Within r2SCAN meta-GGA, Ba6In2ON (space group Fm-3m) (remark: doubtful: the cell and its end members may not have kept one structure) is found to have an energy of mixing from Ba3InO and Ba3InN in the Pm-3m structure of -23.96 meV/atom.